Calculated properties

Task: estimate the r²SCAN result for Ba4SrSb3O12 (Im-3m).
Answer: Fermi-level DOS including spin-orbit effects 0.11 per eV per atom